Calculated properties

C₁₆H₈Cl₂N₆NiO₄ (#2) | r²SCAN+rVV10 | elastic constant (C11) 37.2 GPa | elastic constant (C12) 15.0 GPa | elastic constant (C13) 16.0 GPa | elastic constant (C22) 36.9 GPa | elastic constant (C23) 20.3 GPa | elastic constant (C33) 193 GPa
perovskite lutetium manganite | r²SCAN+U shifted to the HSE06 gap | refractive index at 589 nm (along a) 2.40 | refractive index at 589 nm (along b) 2.28 | refractive index at 589 nm (along c) 2.52
Sr₃Tl₂Pb (#65) | r2SCAN meta-GGA | states at the Fermi level 0.51 per eV per atom
ZrPd5Sb (P4/mmm) | r2SCAN meta-GGA | reflectance (450 nm) 55 % | reflectance (550 nm) 62 % | reflectance (633 nm) 63 % | reflectance (650 nm) 62 %
DyIrIn (#189), iridium-193 Mössbauer spectra | r2SCAN meta-GGA | mean isomer shift against Ir metal 1.09 mm/s
SrCu₃Si (#129) | r2SCAN meta-GGA (remark: metallic, and in good metals electrons carry most of the heat) | bulk over shear modulus 2.67 | longitudinal sound speed 4.60 km/s | transverse sound speed 2.30 km/s | mean sound speed 2.58 km/s | Debye temperature 296 K | minimum lattice thermal conductivity 0.76 W/(m K)
MnIn2SnO6 (R-3) | r²SCAN+U | electron density of states mass 0.27 m_e | effective density of conduction states at 300 K 3.6e+18 per cm³ | distance to the next conduction band of its spin 1.59 eV | hole mass 12 m_e | hole density of states mass 14 m_e | effective density of valence states at 300 K 1.3e+21 per cm³
Sc₆Ga₂C (#225) | r2SCAN meta-GGA | mean Bader basin volume (Sc) 13.3 Å³ | mean Bader basin volume (Ga) 36.2 Å³ | mean Bader basin volume (C) 16.6 Å³
Ta₄WGeB₂ (#140) | r2SCAN meta-GGA (remark: metallic, and in good metals electrons carry most of the heat) | bulk over shear modulus 1.49 | longitudinal sound speed 5.80 km/s | transverse sound speed 3.45 km/s | mean sound speed 3.82 km/s | Debye temperature 474 K | minimum lattice thermal conductivity 1.2 W/(m K)
RaPbBr₄ (#123) | r²SCAN shifted to the HSE06 gap + SOC | refractive index at long wavelengths 2.04 | electronic permittivity 4.18 | refractive index at 589 nm 2.14 | birefringence at long wavelengths 0.019 | birefringence at 589 nm 0.030 | Abbe number 13
La₂Pd₄Zn₅ (#69) | r2SCAN meta-GGA | states at the Fermi level per eV per atom of its element (La 5d) 0.91 | states at the Fermi level per eV per atom of its element (La 4f) 0.086 | states at the Fermi level per eV per atom of its element (Pd 4d) 0.12 | states at the Fermi level per eV per atom of its element (Zn 3d) 0.008
MgSiTeO₆ (#163) | r²SCAN + SOC | valence spin splitting 0.00 meV | valence spin splitting coefficient α 0.00 eV Å | conduction spin splitting 0.00 meV | conduction spin splitting coefficient α 0.00 eV Å
La₃NBr₆ (#61) | r²SCAN+rVV10 | theoretical least direct gap 3.52 eV
SrCaAu (#62) | r2SCAN meta-GGA | volume 31.6 Å³/atom
Mn3FeAs4 (P2/m) | r2SCAN meta-GGA | volume 16.7 Å³/atom
Mg₄ZnSn (#166) | r2SCAN meta-GGA | interband ε2 (3 eV) 20 | interband ε2 (5 eV) 3.1
CaSn₂Sb₂ (#166) | r²SCAN+rVV10 | interband onset 0.33 eV | sunlight absorbed by an opaque piece 47 % | daylight through a 10 nm film 13 % | width of hyperbolic range 0.00 eV | mean interband ε2 from 800 to 2500 nm 13
barium diselenide (BaSe₂) (#12) | r²SCAN+rVV10 | field gradient Vzz (Ba) 6.55 ×10²¹ V/m² | field gradient's asymmetry (Ba) 0.07 | quadrupole coupling size (Ba) 37.4 MHz | highest NQR line (Ba) 18.7 MHz | field gradient Vzz (Se) 55.9 ×10²¹ V/m² | field gradient's asymmetry (Se) 0.15
Y4PtZn (F-43m) | r2SCAN meta-GGA | volume 25.8 Å³/atom
Sr₂Pd₄GeAs₃ (#115) | r2SCAN meta-GGA | reflectance (450 nm) 29 % | reflectance (550 nm) 57 % | reflectance (633 nm) 65 % | reflectance (650 nm) 66 %
6R-tantalum disulfide | r²SCAN+rVV10 | states at the Fermi level per eV per atom of its element (Ta 5d) 1.17 | states at the Fermi level per eV per atom of its element (S 3p) 0.18
Ti₂FePt (#123) | r2SCAN meta-GGA | mean Bader basin volume (Ti) 9.9 Å³ | mean Bader basin volume (Fe) 16.6 Å³ | mean Bader basin volume (Pt) 22.0 Å³
Sr₂NiGa (#160) | r²SCAN+rVV10 | electrons per atom (filled shells, Ni 3d) 9.0 | band centre from the Fermi level (filled shells, Ni 3d) -1.65 eV | electrons per atom (filled shells, Ga 4s) 1.6 | band centre from the Fermi level (filled shells, Ga 4s) -6.34 eV | electrons per atom (filled shells, Ga 4p) 2.9 | band centre from the Fermi level (filled shells, Ga 4p) -2.06 eV
C₈H₁₀Cl₂N₆Zn (#15) | r²SCAN+rVV10 shifted to the HSE06 gap | refractive index at 589 nm (along b) 1.64 | refractive index at 589 nm (at 17° from c) 1.81 | refractive index at 589 nm (at 25° from a) 1.97
Bi2Ge2Te5 (R3m) | r²SCAN+rVV10 | distance to the next valence band 0.49 eV
Hg₂CdS₃ (#9) | HSE06 hybrid DFT | theoretical band gap 0.95 eV
Y₂NiAu (#11) | r2SCAN meta-GGA | states at Fermi level with spin-orbit coupling 0.61 per eV per atom
Fr₂YAgCl₆ (#225) | r²SCAN+rVV10 shifted to the HSE06 gap | refractive index at long wavelengths 1.76 | electronic permittivity 3.11 | refractive index at 589 nm 1.79 | Abbe number 43 | onset of direct absorption at 1 per μm 5.76 eV | theoretical onset above band gap 0.45 eV
Ag₃OsBr₆Cl₂ (#12) | r²SCAN+rVV10 | states at Fermi level with spin-orbit coupling 0.29 per eV per atom
La3Ni2In4 (C2/m) | r2SCAN meta-GGA | mean interband ε2 from 800 to 2500 nm 34
DyMnCu₄P₃ (#62) | r2SCAN meta-GGA | mean Bader basin volume (Dy) 15.4 Å³ | mean Bader basin volume (Mn) 11.1 Å³ | mean Bader basin volume (Cu) 11.7 Å³ | mean Bader basin volume (P) 18.2 Å³
MnMoN2 (Pbcm) | r2SCAN meta-GGA | electron density of states mass 1.4 m_e | effective density of conduction states at 300 K 4.1e+19 per cm³ | distance to the next conduction band of its spin 0.00 eV | hole mass 2.1 m_e | hole density of states mass 1.8 m_e | effective density of valence states at 300 K 6.3e+19 per cm³